LaInSi2 [P-3m1] by SCAN+rVV10 -> volume 23.4 Å^3/atom
In4AlPSb4 [R3m] by DFT-r2SCAN -> volume 32.1 Å^3/atom